Formula  Space group  System  Theory  Remark  Result
AuZn4Zr  P6/mmm, hexagonal  (0001) surface plane  r²SCAN  on (0001), N next to Au and Zn, H to Au  energy of NH3's fragments side by side in r2SCAN 0.53 eV
AuB7C32Cu8N32  P-42m, tetragonal  -  r²SCAN  -  bulk modulus 57 GPa